Computed values

[PBEsol] Ta at the bcc Mo Σ13 (510)[001] symmetric tilt boundary, one solute atom per 0.76 nm² (remark: the same calculation in r2SCAN missed its lab check): segregation energy from a substitutional site in bulk Mo (negative if bound) (most stable site) = -0.36 eV